Computed values

According to DD-PBE0 on HSE06 geometries, the Mg–O complex (Mg_C–O_C) in cubic diamond (carbon) (charge -1, spin 1/2, about Cs symmetry, nucleus: C with 4 C at 1.53 to 1.54 Å, 3.7 Å from the atom with the most spin, mean of 2 alike) has an A_iso(¹³C) of 12.0 MHz, an axial component b of the carbon-13 hyperfine tensor (A∥ = a + 2b) of 1.46 MHz and an integrated spin magnetization in the atom's Voronoi volume of 0.011 electrons.
At the HSE06 level, B on Si's site next to a vacancy of Si in 3C-SiC in F-43m (3C polytype, charge -1, spin 1, about Cs symmetry, nucleus: C with 1 B at 1.79 Å and 3 Si at 1.88 Å, 6.25 Å from the atom with the most spin) (remark: the ground state is unsure; may be spin-contaminated) shows an A_iso(¹³C) of -17.2 MHz, an axial component b of the carbon-13 hyperfine tensor (A∥ = a + 2b) of -1.53 MHz, an integrated spin magnetization in the atom's Voronoi volume of -0.035 electrons, a s-orbital spin population in the atom's PAW sphere of -0.005 electrons and a p-projected spin magnetization within the atom's PAW sphere of -0.018 electrons.